Computed values

| formula | system | theory | remark | result |
|---|---|---|---|---|
| the reaction MoO(NH3)* → MoO* + NH3* on Mo/N-terminated β-Mo2N(001) | - | harmonic transition-state theory on RPBE//rev-vdW-DF2 | - | log10 of the forward rate coefficient in s⁻¹ at 200 °C 1.0; log10 of the forward rate coefficient in s⁻¹ at 300 °C 3.1; log10 of the forward rate coefficient in s⁻¹ at 400 °C 4.6 |
| CCCC(a) → 2 C2(a) over Mo(321) | - | harmonic transition-state theory on r2SCAN+rVV10//rev-vdW-DF2 | the same calculation in rev-vdW-DF2 missed its lab check on barriers | log10 of the forward rate coefficient in s⁻¹ at 200 °C 10.8; log10 of the forward rate coefficient in s⁻¹ at 300 °C 11.2; log10 of the forward rate coefficient in s⁻¹ at 400 °C 11.5; log10 k_b (s⁻¹ per site, unit coverages) at 300 °C 0.5 |
| reaction Ru(hfac)2(CO)2* + H* → Ru(hfac)(CO)2* + Hhfac* on Ru(0001) | Hhfac: hexafluoroacetylacetone (enol), hfac: hexafluoroacetylacetonate | harmonic transition-state theory on optB88-vdW//rev-vdW-DF2 | the same calculation in rev-vdW-DF2 missed its lab check on barriers; only an estimate, as no saddle converged | log10 of the forward rate coefficient in s⁻¹ per surface site at 200 °C, for unit coverages of the reactants -4.6; log10 of the forward rate coefficient in s⁻¹ per surface site at 300 °C, for unit coverages of the reactants -1.0; log10 of the forward rate coefficient in s⁻¹ per surface site at 400 °C, for unit coverages of the reactants 1.5; log10 k_b (s⁻¹ per site, unit coverages) at 300 °C -9.7 |
| CH2CHCCHCHCHC* + O* → CHCHCCHCHCHC* + OH* on Rh(111) | - | harmonic transition-state theory on optB88-vdW//rev-vdW-DF2 | the same calculation in rev-vdW-DF2 missed its lab check on barriers | log10 of the forward rate coefficient in s⁻¹ per surface site at 200 °C, for unit coverages of the reactants -0.6; log10 of the forward rate coefficient in s⁻¹ per surface site at 300 °C, for unit coverages of the reactants 1.8; log10 of the forward rate coefficient in s⁻¹ per surface site at 400 °C, for unit coverages of the reactants 3.5; log10 k_b (s⁻¹ per site, unit coverages) at 300 °C 3.2 |
| surface reaction NHN_ads → N2_ads + H_ads on single-crystal Ni(111) | - | harmonic transition-state theory on RPBE//rev-vdW-DF2 | - | log10 of the forward rate coefficient in s⁻¹ at 200 °C 5.7; log10 of the forward rate coefficient in s⁻¹ at 300 °C 7.0; log10 of the forward rate coefficient in s⁻¹ at 400 °C 7.9; log10 k_b (s⁻¹ per site, unit coverages) at 300 °C -5.2 |
| CHC(ads) → CH(ads) + C(ads) on W(110) | - | harmonic transition-state theory on RPBE//rev-vdW-DF2 | - | log10 of the forward rate coefficient in s⁻¹ at 200 °C -0.5; log10 of the forward rate coefficient in s⁻¹ at 300 °C 2.0; log10 of the forward rate coefficient in s⁻¹ at 400 °C 3.7; log10 k_b (s⁻¹ per site, unit coverages) at 300 °C 1.2 |
| reaction IrO(MeCp)* → Ir(MeCp)* + O* on Ir(211) | - | harmonic transition-state theory on optB88-vdW//rev-vdW-DF2 | the same calculation in rev-vdW-DF2 missed its lab check on barriers | log10 of the forward rate coefficient in s⁻¹ at 200 °C 9.2; log10 of the forward rate coefficient in s⁻¹ at 300 °C 9.9; log10 of the forward rate coefficient in s⁻¹ at 400 °C 10.3; log10 k_b (s⁻¹ per site, unit coverages) at 300 °C 0.7 |
| dissociation of adsorbed SiI3OH into adsorbed SiI2OH and I on Mo/Si-terminated tetragonal MoSi2(110) | - | harmonic transition-state theory on rev-vdW-DF2 | this method missed its lab check on barriers; the barrier may be too low, as DFT didn't follow the whole path | log10 of the forward rate coefficient in s⁻¹ at 200 °C 11.0; log10 of the forward rate coefficient in s⁻¹ at 300 °C 11.2; log10 of the forward rate coefficient in s⁻¹ at 400 °C 11.4; log10 k_b (s⁻¹ per site, unit coverages) at 300 °C 3.6; log10 of the reaction probability per gas-surface collision at 300 °C 0.0 |